* vacant Ge site near the interface between a SiO2 layer and the underlying Si0.5Ge0.5(001) held at the in-plane lattice constant of Si, at a depth of 2.0 Å in the Si0.5Ge0.5 from interface 2, with 1 Ge + 3 Si as nearest neighbors: TASK (remark: one site in one model; shallow levels aren't counted; the defect moves or rebonds away from this site; includes a wider rearrangement of the stack) stable charge with the Fermi level at the VBM of Si0.5Ge0.5 0.00 e, stable charge with the Fermi level at the CBM of Si0.5Ge0.5 -1 e